Formula, Symmetry, System, Method, Mean density of states in a window of roughly ±0.2 eV centred on E_F [states/eV per atom], Spin polarisation near the Fermi level [%], Largest atomic spin magnetic moment [Bohr magnetons]
VO2, -, "(100) film, about 11 Å thick, with Se for the outermost O", PBEsol, 0.466, 82.07, 0.945
B2 CoFe, Pm-3m, "(110) surface, 4.0 Å film", r2SCAN, 0.668, -54.08, 3.010